Task: estimate the LDA result for a (20-23)-oriented Ru<sub>2</sub>B<sub>3</sub> surface (space group P6<sub>3</sub>/mmc, No. 194).
Answer: surface formation energy 3.40 J m-2

Task: estimate the r2SCAN result for a (20-25)-oriented Nd<sub>4</sub>Ti<sub>3</sub>SnO<sub>14</sub> surface (space group R-3m, No. 166) (remark: may be polar).
Answer: surface formation energy 1.27 J m-2

Q: What does r2SCAN give for a (001)-oriented Gd<sub>4</sub>CCl<sub>5</sub> surface (space group C2/m, No. 12)?
A: The surface formation energy is 0.26 J m-2.

Task: estimate the r2SCAN result for a (0001)-oriented ordered Hf<sub>0.5</sub>Zr<sub>1.5</sub>C surface (space group R-3m, No. 166).
Answer: surface formation energy 2.33 J m-2

Task: estimate the r2SCAN result for the (01-12) surface of CaHgO2 (space group R-3m).
Answer: surface formation energy 0.48 J m-2

Task: estimate the r2SCAN+rVV10 result for the (101) surface of Bi4TeS5 (space group C2/m).
Answer: surface formation energy 0.29 J m-2

Task: estimate the r2SCAN result for the (11-20) surface of Hf5Sn3B (space group P63/mcm).
Answer: surface formation energy 1.58 J m-2

Experiment gives V (bcc, Im-3m) a mean surface energy of 2.5 J/m².
Q: What does r2SCAN give for a (100)-oriented bcc vanadium metal surface?
A: The surface formation energy is 2.60 J m-2.

Task: estimate the r2SCAN+rVV10 result for the (10-14) surface of La2InTe (space group R-3m).
Answer: surface formation energy 0.64 J m-2

Task: estimate the r2SCAN result for the (211) face of Nb<sub>5</sub>Si<sub>3</sub> (pentaniobium trisilicide) (space group I4/mcm, No. 140).
Answer: surface formation energy 2.45 J m-2

Q: What does r2SCAN+rVV10 give for the (11-22) face of TiBe<sub>2</sub> (titanium diberyllide) (space group P6/mmm, No. 191)?
A: The surface formation energy is 2.56 J m-2.

Q: What does r2SCAN give for a (311)-oriented TiNiZn<sub>2</sub> surface (space group Fm-3m, No. 225) (spin polarization neglected) (remark: perhaps lowered by a distortion)?
A: The surface formation energy is 1.63 J m-2.